Computed values

Formula  System  Theory  Remark  Result
amorphous HfO2 with a surface OH density of 6.7 nm⁻²  Al atom (in C4H10AlO; bonded to O and C, and to 2 O of the surface) of the adsorbed product of the step O-H* + AlMe2(OiPr) → O-AlMe(OiPr)* + CH4, adsorbed at a surface density of 0.84 × 10¹⁴ per cm²  r2SCAN ΔSCF on r2SCAN+rVV10 geometries  not checked against measurements; one small patch, and a learned potential made the glass; the product may have lower forms  E_B(Al 2p3/2) − E_B(Al 2p3/2 of gaseous AlMe2(OiPr), site bonded to O and 2 C) -1.48 eV; initial-state part of the Al 2p3/2 shift (relative to Al bonded to O and 2 C in gaseous AlMe2(OiPr)) -0.39 eV; final-state effect on the Al 2p3/2 binding-energy shift with respect to Al bonded to O and 2 C in gaseous dimethylaluminum isopropoxide -1.09 eV
clean AlN(10-10)  surface Al atom (bonded to 3 N, and to F of the adsorbate; 0.1 Å below the adsorbate-free surface's top heavy atom) beside intact adsorbed hexafluorobutadiene, adsorbed at a surface density of 1.08 × 10¹⁴ per cm²  PBEsol ΔSCF on r2SCAN+rVV10 geometries  its lab check passed, but had no case like this; at best metastable, as a reacted form is lower  binding energy offset of the aluminum 2p3/2 photoemission peak from the substrate's own peak 0.72 eV
4H-SiC(0001), with one OH on each top Si atom  Al atom (bonded to O and 2 C, and to O of the surface) of intact adsorbed AlMe2(OiPr), coverage 1.02 per nm²  HSE06 ΔSCF on r2SCAN+rVV10 geometries  not checked against measurements; an idealized termination  E_B(Al 2p3/2) − E_B(Al 2p3/2 of gaseous AlMe2(OiPr), site bonded to O and 2 C) -1.56 eV
amorphous Ta2O5 with a surface OH density of 4.7 nm⁻²  Al atom (in C3H7AlO; bonded to O, and to 3 O of the surface) of the adsorbed product of the step O-H* + O-AlMe(OiPr)* → (O)2Al(OiPr)* + CH4 (earlier: AlMe2(OiPr) monomer binds at O-H and loses Me as CH4), adsorbed at a surface density of 0.79 × 10¹⁴ per cm²  HSE06 ΔSCF on r2SCAN+rVV10 geometries  not checked against measurements; one small patch, and a learned potential made the glass; the surface is metastable, as it has a lower form; the product may have lower forms  E_B(Al 2p3/2) − E_B(Al 2p3/2 of gaseous AlMe2(OiPr), site bonded to O and 2 C) -0.01 eV